{"compound": "Pd2InMg4Sr", "space_group": "Immm", "method": "GGA-PBEsol", "density of states within about 0.4 eV of the Fermi energy [states/eV per atom]": 0.488, "maximum phonon frequency at Γ (simulation cell) [cm-1]": 281.4}
{"compound": "ZnNiFe2N", "space_group": "P4/mmm", "method": "PBEsol+SOC", "density of states within about 0.4 eV of the Fermi energy [states/eV per atom]": 0.804, "maximum local spin moment [μB]": 2.049, "maximum on-site orbital magnetic moment (absolute value) [μB]": 0.017}
{"compound": "CuV2S4", "space_group": "Imm2", "system": "pressurized to 10 GPa", "experimental value": "CuV2S4 (spinel, Fd-3m) at ambient pressure: band gap = 0 eV (a metal, no gap)", "method": "WC", "theoretical bandgap energy [eV]": 0.0}
{"compound": "PdSrSiGe2", "space_group": "Fmm2", "method": "GGA-PBEsol", "mean atomic volume [Å^3/atom]": 19}
{"compound": "CuLiZr4", "space_group": "Cmmm", "method": "HSE06", "mean atomic volume [Å^3/atom]": 20}
{"compound": "Al4Cu3Ru", "space_group": "P4/mmm", "method": "HISS", "remark": "without LO-TO splitting", "highest Γ-point phonon frequency [cm-1]": 415}
{"compound": "Nb2TaHfC4", "space_group": "Cmmm", "method": "r2SCAN+SOC", "heat of formation [eV per atom]": -0.8}
{"compound": "TiHgCu2S4", "space_group": "I-42m", "method": "DD-RSH-CAM+SOC", "theoretical bandgap energy [eV]": 1.6}